oxygen vacancy (V_O) in amorphous indium gallium oxide with In:Ga = 1:1, 180-atom sample no. 6; DFT (r2SCAN) (remark: a learned potential made the glass; not checked against measurements; the RPA puts such levels lower in energy); E_CBM − ε(+2/0), each charge state in its own ground-state site -0.45 eV
low-density a-InGaZnO₄ model with ρ = 5.53 g·cm⁻³, O atom (neighbours Ga at 1.91 Å (which has 4 O), Zn at 1.98 Å (4 O), Zn at 2.06 Å (4 O), In at 2.27 Å (5 O); 2.33 Å from the defect) at an O vacancy (charge +2; the missing O was bonded to 1 Ga and 2 Zn; nearest metals Zn at 2.2 Å, Ga at 2.3 Å, Zn at 2.5 Å, Zn at 3.1 Å and Ga at 3.7 Å); DFT (r2SCAN) (remark: not checked against measurements; a learned potential made the glass; without the cell's charged background, about 0.2 eV higher per unit of positive charge; with the core hole its sign may differ); O 1s binding energy shift in the initial-state approximation, relative to the O mean in the pristine film 1.09 eV; change in the atom's initial-state O 1s binding energy on introducing the defect 1.21 eV